We ran GGA-PBEsol on LiZrCuAu3 in R3m and found that its volume is 17.3 Å3/atom. We ran r²SCAN+rVV10 on GeBiSbTe4 in Pm, No. 6 and found that its volume is 32.1 Å3/atom.